## orthorhombic Ag2As4SiZn3 (Pbca)
r2SCAN+rVV10 results
volume per atom: 19.9 Å³/atom

## hexagonal Hf2N4V (P63/mmc)
r2SCAN+rVV10 results
enthalpy of formation: -1.63 eV per atom

## Bi4As2S3 (P-3m1)
r2SCAN+rVV10 results
magnetic moment: 0.00 μB per atom

## cubic Mo2O7Th2 (Fd-3m)
r2SCAN+U results
enthalpy of formation: -3.12 eV per atom

## InTeSe2 (P42212)
r2SCAN+rVV10 results
volume per atom: 31.5 Å³/atom

## Mn4O5(OH)3 (P-1)
r2SCAN+U results
enthalpy of formation: -1.69 eV per atom

## cubic MgMo2O4 (Fd-3m)
r2SCAN+U results
enthalpy of formation: -2.25 eV per atom

## monoclinic CrFeTe5 (P21/c)
r2SCAN+rVV10 results
volume per atom: 26.5 Å³/atom

## tetragonal CrSbSr (P4/nmm)
r2SCAN+rVV10 results
compression modulus: 49 GPa

## Zn3InAsTe3 (Pmm2)
r2SCAN+rVV10 results
modulus of rigidity (G): 26 GPa
modulus of elasticity: 66 GPa

## Cu3In3Ga2P2S6 (I-42m)
r2SCAN+rVV10 results
D_calc: 4.65 g/cc
energy relative to the most stable decomposition products: 12 meV atom⁻¹
cohesive energy per atom: 3.84 eV per atom

## orthorhombic CoGe3Pd5 (Amm2)
r²SCAN results
D_calc: 10.18 g/cc
energy relative to the most stable decomposition products: 43 meV atom⁻¹
cohesive energy per atom: 4.50 eV per atom
density of states at the Fermi level: 0.30 per eV per atom